Relaxed structures from a DFT study of S at the coincidence interface of Ir(111) with O-terminated α-quartz SiO2(0001)

They can include metastable forms and reference structures, such as a clean host or a free molecule. Learned potentials proposed many of the starting structures, and made any amorphous part.

A periodic cell (Ir78O48SSi20), relaxed in r2SCAN with the first 25 atoms held:
147
Lattice="9.5154 2.3545 0 -6.7967 7.0634 0 0.8996 0.0481 23.8872" pbc="T T T"
Ir -0.681 1.996 0.01
Ir 1.991 2.03 0.013
Ir 4.711 2.02 0.024
Ir 7.373 2.006 0.012
Ir -2.09 4.313 0.049
Ir -0.788 6.667 0.036
Ir 4.712 6.738 0.035
Ir 0.621 4.396 0.058
Si 3.661 5.939 20.969
Si 1.976 1.242 21.064
Si 6.921 3.018 21.11
Si -1.114 5.531 21.125
O 3.867 4.544 21.793
O -5.101 6.904 21.824
O 6.925 4.425 21.892
O 2.847 6.952 21.947
O -1.066 4.178 21.991
O 1.692 2.418 22.22
O -1.355 6.789 22.16
O 6.952 1.861 22.285
Ir 4.201 4.455 23.779
Ir -5.232 6.776 23.821
Ir 6.935 4.45 23.862
Ir -2.529 6.747 23.866
Ir 2.864 6.812 23.873
Ir 3.343 1.259 2.134
Ir 4.694 3.612 2.12
Ir 7.433 3.614 2.113
Ir -4.81 5.973 2.131
Ir 0.632 5.976 2.121
Ir 3.334 5.966 2.149
Ir 1.994 8.324 2.112
Ir 0.636 1.237 2.19
Ir -0.726 3.593 2.195
Ir 2.012 3.615 2.18
Ir -2.101 5.937 2.207
Ir 6.05 5.945 2.169
Ir -0.731 8.31 2.223
Ir -2.092 2.814 4.355
Ir 0.639 2.816 4.39
Ir 3.355 2.816 4.364
Ir 6.071 2.813 4.382
Ir 8.79 2.819 4.365
Ir -3.446 5.179 4.381
Ir -0.727 5.166 4.371
Ir 1.995 5.172 4.375
Ir 4.704 5.163 4.376
Ir -4.81 7.52 4.365
Ir -2.078 7.528 4.403
Ir 0.638 7.524 4.372
Ir 3.352 7.514 4.391
Ir -0.717 2.028 6.611
Ir 2 2.041 6.596
Ir 4.712 2.037 6.609
Ir 7.433 2.04 6.606
Ir -2.082 4.388 6.601
Ir 0.637 4.396 6.596
Ir 3.363 4.396 6.604
Ir 6.073 4.391 6.585
Ir -6.159 6.738 6.582
Ir -3.44 6.748 6.603
Ir 1.99 6.742 6.6
Ir 4.71 6.749 6.59
Ir -0.709 6.756 6.599
Ir -4.801 5.973 8.749
Ir 0.636 1.254 8.792
Ir 3.379 1.273 8.816
Ir -0.74 3.599 8.786
Ir 2.021 3.623 8.829
Ir 4.716 3.604 8.799
Ir 7.453 3.62 8.807
Ir -2.073 5.965 8.833
Ir 0.651 5.96 8.835
Ir 6.081 5.983 8.763
Ir -0.707 8.294 8.845
Ir 3.361 5.943 8.851
Ir 2.004 8.295 8.855
Ir 2.001 0.495 10.912
Ir 0.702 2.795 10.947
Ir 6.104 2.825 10.922
Ir -3.48 5.267 10.94
Ir 3.388 2.842 11.019
Ir 8.817 2.81 10.952
Ir -0.743 5.228 10.971
Ir 2.04 5.191 11.017
Ir 4.772 5.178 10.958
Ir 0.647 7.524 11.032
Ir -2.066 7.559 11.034
Ir 3.422 7.559 10.98
Ir -2.14 2.841 11.123
S -0.545 3.527 12.577
O 4.875 7.661 12.74
O 5.948 5.259 12.767
O 8.889 2.634 12.88
O 3.595 2.935 12.974
O 1.951 5.152 12.977
O 0.622 7.433 12.996
O -2.068 7.628 13.007
Si 5.558 6.553 13.749
Si 4.506 1.931 13.859
O -0.835 2.739 13.945
Si 1.098 6.18 13.898
Si -0.304 1.152 14.15
O 1.267 1.272 14.419
O 5.872 2.687 14.353
O -2.701 4.906 14.482
O -0.127 5.39 14.623
O 4.552 5.963 14.839
O 2.048 6.692 15.102
O 3.742 1.522 15.237
O 8.36 2.959 15.381
Si -1.449 5.116 15.501
Si 2.246 1.186 15.701
Si 6.77 2.823 15.695
Si 3.304 6.022 15.858
O -4.698 6.765 16.301
O -1.328 3.783 16.404
O 2.977 4.538 16.394
O -1.597 6.339 16.549
O 6.591 1.514 16.576
O 6.419 4.15 16.558
O 1.78 2.24 16.828
O 3.643 6.955 17.115
Si 7.316 5.215 17.398
Si 2.446 3.527 17.54
Si -0.719 7.353 17.459
Si 4.056 8.438 17.552
O 2.764 9.272 18.023
O 0.619 6.682 18.078
O 6.278 6.095 18.253
O -1.157 2.154 18.392
O 1.28 4.205 18.428
O 3.687 3.067 18.459
O -1.689 7.899 18.616
O -4.439 6.014 18.797
Si 9.174 3.334 19.109
Si 1.248 5.652 19.149
Si 4.465 2.057 19.442
Si -3.563 4.809 19.412
O 2.785 5.912 19.603
O 0.994 1.54 19.821
O -2.204 5.452 19.963
O 8.237 2.691 20.247
O 5.642 2.882 20.158
O 0.343 5.715 20.469
O 3.488 1.423 20.556
O 5.144 6.475 20.614

A slab (Ir78O48SSi20), relaxed in r2SCAN with the first 25 atoms held:
147
Lattice="9.5154 2.3545 0 -6.7967 7.0634 0 0 0 35.48" pbc="T T F"
Si 3.661 5.939 15.06
Si 1.976 1.242 15.155
Si 6.921 3.018 15.202
Si -1.114 5.531 15.216
O 3.867 4.544 15.885
O -5.101 6.904 15.916
O 6.925 4.425 15.984
O 2.847 6.952 16.038
O -1.066 4.178 16.082
O 1.692 2.418 16.311
O -1.355 6.789 16.251
O 6.952 1.861 16.377
Ir 4.201 4.455 17.87
Ir -5.232 6.776 17.913
Ir 0.219 2.044 17.989
Ir 2.89 2.078 17.992
Ir 5.61 2.068 18.002
Ir 8.272 2.054 17.991
Ir -3.903 4.432 18.013
Ir -1.19 4.361 18.028
Ir 1.52 4.444 18.036
Ir 6.935 4.45 17.953
Ir -2.529 6.747 17.958
Ir 0.112 6.715 18.015
Ir 2.864 6.812 17.964
O -1.035 1.626 6.499
O 3.734 2.908 6.499
O -4.233 4.871 6.527
O 0.673 6.352 6.511
O -1.397 2.826 7.509
O -4.853 6.017 7.464
O 0.123 7.466 7.533
O 3.148 3.929 7.598
Si -0.584 1.524 8.051
Si 4.145 2.724 8.054
Si -3.88 4.884 8.108
Si 0.96 6.189 8.095
O 0.944 1.609 8.491
O 5.61 3.06 8.579
O -2.445 5.326 8.644
O 2.397 6.422 8.738
O 3.529 1.543 8.962
O 0.174 5.121 9.007
O 8.187 2.908 9.093
O 4.989 6.159 9.124
Si 2.062 1.341 9.617
Si 6.707 2.781 9.726
Si -1.277 5.021 9.71
Si 3.527 6.044 9.82
O -4.829 6.916 10.247
O -1.457 3.533 10.307
O -0.255 8.36 10.318
O 3.301 4.566 10.437
O 1.867 2.393 10.828
O 6.533 3.851 10.933
O -1.367 6.075 10.933
O 3.446 7.108 11.03
Si -2.21 2.787 11.53
Si -5.529 6.185 11.521
Si -0.686 7.407 11.543
Si 2.511 3.68 11.554
O -6.774 7.064 12.049
O 1.283 4.503 12.215
O -3.247 3.76 12.281
O 0.666 7.041 12.355
O -1.779 8.107 12.486
O -1.095 2.33 12.595
O 3.567 3.222 12.682
O -4.463 6.01 12.726
Si -0.341 1.057 13.212
Si 1.255 5.794 13.2
Si -3.583 4.846 13.437
Si 4.417 2.133 13.512
O 2.784 5.937 13.696
O 1.009 1.568 13.916
O -2.246 5.497 14.062
O 8.232 2.72 14.316
O 5.637 2.867 14.255
O 0.323 5.647 14.5
O 3.489 1.397 14.611
O 5.12 6.503 14.638
Ir -1.187 1.297 20.097
Ir 4.238 1.305 20.116
Ir 5.588 3.658 20.106
Ir -3.914 6.014 20.119
Ir 1.525 6.016 20.112
Ir 4.231 6.009 20.134
Ir 2.894 8.37 20.096
Ir 1.534 1.28 20.176
Ir -2.568 3.628 20.155
Ir 0.166 3.637 20.182
Ir 2.902 3.655 20.163
Ir -1.207 5.981 20.189
Ir 0.159 8.354 20.213
Ir 0.164 0.501 22.353
Ir -1.2 2.849 22.351
Ir 6.96 2.849 22.381
Ir 1.528 2.85 22.383
Ir 4.24 2.85 22.354
Ir -2.556 5.211 22.373
Ir 0.161 5.201 22.365
Ir 2.887 5.206 22.363
Ir 5.597 5.198 22.375
Ir -3.917 7.553 22.36
Ir -1.19 7.562 22.392
Ir 1.525 7.558 22.358
Ir 4.241 7.553 22.39
Ir 0.166 2.062 24.6
Ir 2.884 2.068 24.604
Ir 5.601 2.067 24.606
Ir 8.32 2.064 24.592
Ir -3.919 4.419 24.601
Ir -1.201 4.421 24.604
Ir 1.528 4.423 24.601
Ir 4.247 4.422 24.594
Ir 6.961 4.42 24.597
Ir -5.272 6.771 24.594
Ir -2.563 6.778 24.594
Ir 0.166 6.775 24.6
Ir 2.885 6.778 24.594
Ir -1.191 1.292 26.806
Ir 1.519 1.296 26.815
Ir 4.243 1.281 26.794
Ir -2.542 3.638 26.812
Ir 0.166 3.635 26.784
Ir 2.873 3.638 26.816
Ir 5.602 3.638 26.8
Ir -3.911 5.992 26.806
Ir -1.186 5.984 26.809
Ir 1.517 5.984 26.803
Ir 4.24 5.984 26.816
Ir 0.165 8.345 26.817
Ir 2.88 8.353 26.794
Ir 0.167 0.456 28.963
Ir 4.253 2.848 28.971
Ir 6.955 2.851 28.977
Ir -2.591 5.233 28.966
Ir 2.917 5.23 28.968
Ir 5.605 5.201 28.975
Ir -3.905 7.562 28.973
Ir -1.198 7.565 28.974
Ir 1.527 7.567 28.973
Ir 4.239 7.56 28.974
Ir -1.234 2.822 29.06
Ir 1.572 2.831 29.065
Ir 0.16 5.253 29.057
S 0.166 3.638 30.678

A slab (Ir78O48SSi20), relaxed in r2SCAN with the first 25 atoms held:
147
Lattice="9.5154 2.3545 0 -6.7967 7.0634 0 0 0 35.48" pbc="T T F"
Si 3.661 5.939 15.06
Si 1.976 1.242 15.155
Si 6.921 3.018 15.202
Si -1.114 5.531 15.216
O 3.867 4.544 15.885
O -5.101 6.904 15.916
O 6.925 4.425 15.984
O 2.847 6.952 16.038
O -1.066 4.178 16.082
O 1.692 2.418 16.311
O -1.355 6.789 16.251
O 6.952 1.861 16.377
Ir 4.201 4.455 17.87
Ir -5.232 6.776 17.913
Ir 0.219 2.044 17.989
Ir 2.89 2.078 17.992
Ir 5.61 2.068 18.002
Ir 8.272 2.054 17.991
Ir -3.903 4.432 18.013
Ir -1.19 4.361 18.028
Ir 1.52 4.444 18.036
Ir 6.935 4.45 17.953
Ir -2.529 6.747 17.958
Ir 0.112 6.715 18.015
Ir 2.864 6.812 17.964
O -1.036 1.635 6.503
O 3.725 2.91 6.505
O -4.233 4.854 6.532
O 0.685 6.337 6.508
O -1.398 2.832 7.517
O -4.854 6.005 7.462
O 0.132 7.458 7.521
O 3.145 3.933 7.606
Si -0.585 1.529 8.055
Si 4.142 2.727 8.059
Si -3.878 4.877 8.112
Si 0.966 6.184 8.094
O 0.944 1.612 8.494
O 5.609 3.061 8.579
O -2.445 5.327 8.648
O 2.399 6.423 8.742
O 3.528 1.548 8.97
O 0.176 5.121 9.01
O 8.187 2.911 9.095
O 4.992 6.156 9.133
Si 2.06 1.343 9.622
Si 6.706 2.782 9.727
Si -1.275 5.021 9.713
Si 3.528 6.043 9.825
O -4.831 6.917 10.248
O -1.456 3.533 10.31
O -0.254 8.36 10.316
O 3.3 4.564 10.44
O 1.864 2.393 10.835
O 6.531 3.852 10.934
O -1.365 6.075 10.936
O 3.446 7.108 11.034
Si -2.211 2.788 11.532
Si -5.531 6.186 11.523
Si -0.687 7.409 11.543
Si 2.508 3.682 11.558
O -6.776 7.066 12.049
O 1.28 4.508 12.214
O -3.249 3.763 12.279
O 0.663 7.047 12.361
O -1.785 8.113 12.479
O -1.099 2.331 12.599
O 3.562 3.227 12.69
O -4.465 6.012 12.73
Si -0.342 1.058 13.214
Si 1.254 5.798 13.201
Si -3.583 4.848 13.437
Si 4.415 2.135 13.512
O 2.784 5.94 13.696
O 1.01 1.569 13.915
O -2.245 5.497 14.061
O 8.234 2.719 14.319
O 5.639 2.866 14.252
O 0.324 5.647 14.502
O 3.489 1.396 14.612
O 5.12 6.503 14.639
Ir -1.189 1.3 20.096
Ir 4.235 1.304 20.114
Ir 5.591 3.656 20.109
Ir -3.917 6.013 20.118
Ir 1.523 6.014 20.11
Ir 4.23 6.008 20.134
Ir 2.886 8.369 20.097
Ir 1.529 1.28 20.173
Ir -2.567 3.632 20.155
Ir 0.165 3.639 20.18
Ir 2.902 3.655 20.162
Ir -1.209 5.986 20.192
Ir 0.157 8.354 20.213
Ir -1.204 2.85 22.348
Ir 0.166 0.497 22.355
Ir 1.526 2.85 22.381
Ir 4.237 2.854 22.355
Ir 6.959 2.854 22.383
Ir -2.565 5.212 22.376
Ir 0.156 5.199 22.366
Ir 2.889 5.209 22.361
Ir 5.594 5.203 22.376
Ir -3.923 7.551 22.356
Ir -1.199 7.563 22.393
Ir 1.526 7.553 22.358
Ir 4.24 7.553 22.384
Ir 0.162 2.065 24.595
Ir 2.881 2.068 24.601
Ir 5.595 2.053 24.588
Ir 8.304 2.081 24.58
Ir -3.919 4.42 24.607
Ir -1.2 4.42 24.605
Ir 1.519 4.421 24.596
Ir 4.24 4.418 24.606
Ir 6.957 4.422 24.602
Ir -5.28 6.775 24.599
Ir -2.562 6.773 24.607
Ir 0.178 6.783 24.58
Ir 2.88 6.776 24.601
Ir -1.201 1.285 26.798
Ir 1.519 1.277 26.806
Ir 4.239 1.281 26.796
Ir -2.567 3.648 26.811
Ir 0.157 3.64 26.799
Ir 2.884 3.639 26.808
Ir 5.599 3.643 26.803
Ir -3.924 5.983 26.817
Ir -1.2 5.993 26.803
Ir 1.521 5.996 26.79
Ir 4.246 5.993 26.826
Ir 0.162 8.347 26.816
Ir 2.881 8.344 26.797
Ir 0.156 0.49 28.966
Ir -1.152 2.823 28.97
Ir 1.52 2.857 28.98
Ir 4.248 2.853 28.966
Ir 6.955 2.855 28.971
Ir 0.155 5.21 28.967
Ir 2.827 5.179 28.976
Ir -3.916 7.617 28.974
Ir -1.199 7.559 28.968
Ir 1.522 7.564 28.967
Ir -2.527 5.241 29.059
Ir 5.61 5.165 29.059
Ir 4.196 7.575 29.062
S -3.916 4.421 30.685
